DFT results

r2SCAN+rVV10 run on bare Si(100), with buckled dimers (p(2×2)), surface Si atom (bonded to 3 Si, and to O of the adsorbate; 0.3 Å below the adsorbate-free surface's top heavy atom) beside reacted SiMe3(OH) (split into C3H9Si (on Si) and OH (on Si)), coverage 0.85 per nm² (remark: other products may be lower) finished: shortest Si–Si bond length = 2.37 angstrom, longest Si–Si bond length = 2.41 angstrom, d(Si–O_ads) = 1.66 angstrom